Calculated properties

Q: What does SCAN give for a two-dimensional (2D) nanosheet of In₃Se₂S (remark: doubtful)?
A: The valence band maximum below the vacuum level is 6.24 eV.

Q: What does LDA give for a (11-20)-oriented surface of B₂NP (R3m, No. 160) (8.6 Å thin film)?
A: The valence band maximum below the vacuum level is 4.97 eV.